Si, substitutional sulfur impurity neighboring an oxygen interstitial defect, charge +2, atom: S with 4 Si at 2.33 to 2.47 Å and 1 O at 2.84 Å, part of the defect
functional: r2SCAN ΔSCF
remark: such values missed their lab check, which had only other elements; one k-point can split like atoms by about 0.3 eV
S 2p BE shift due to initial-state effects, relative to the S-on-Si defect at q = 0: 1.17 eV